Computed values

Crystal  Case  Method  Remark  Result
insertion channel of the gas-phase SiCl₂ + RuOF₄ reaction leading to RuO(SiCl₂F)F₃  -  ωB97X-D3(BJ)  a species has a lower, rearranged form  Ru-F distance (broken bond, in the product) 3.26 Å; Ru-F Mayer bond order (broken bond, in the product) 0.00; Ru-Si distance (new bond in the product) 2.40 Å; Ru-Si Mayer bond order (new bond in the product) 0.81; Si-F distance (new bond in the product) 1.57 Å; Si-F Mayer bond order (new bond in the product) 1.22
bare monoclinic ZrO2(-111)  C atom (in C3H5O2; bonded to 2 O and C) of reacted EtCOOH (split into C3H5O2 (on Zr) and H (on O)), coverage 0.75 per nm²  r²SCAN ΔSCF on r²SCAN+rVV10 geometries  its lab check passed, but had no case like this; other products may be lower; less sure, as electrons probably drifted into a level that the hole pulls down  core-level C 1s binding energy (from the vacuum level of the adsorbate-free surface, calibrated to one measured line) 293.65 eV